Calculated properties

| Compound | Symmetry | Case | Functional | Result |
|---|---|---|---|---|
| monoclinic NaLa2VO6 | P21/c | without spin polarization | DFT-r2SCAN | ΔH_f -3.12 eV per atom |
| monoclinic CsAgCuF6 | C2/c | - | DFT-r2SCAN | max. atomic moment 1.11 Bohr magnetons; μ_0M_s 0.00 T |
| tetragonal LiSrNb2O6F | I-4m2 | - | DFT-r2SCAN | ΔH_f -3.10 eV per atom |
| monoclinic Rb2MgHfO4 | P2/m | - | r2SCAN+rVV10 | mass per unit volume 6.31 g/cm^3; E_compound − E_competing phases 97 meV atom⁻¹; cohesive energy per atom 5.41 eV per atom |